{"compound": "tetranickel nitride (Ni4N)", "space_group": "P-43m, No. 215", "system": "at the lattice parameters of Mn4N", "method": "PBE", "DOS within ~0.2 eV of EF [states/eV per atom]": 0.878}
{"compound": "Pb2Sn2SeSTe2", "space_group": "Pm, No. 6", "system": "ε_biax = -0.5% in the (001) plane", "method": "PBE", "remark": "doubtful: the gap is so narrow that the bands may be inverted", "electron effective mass [m₀]": 0.16}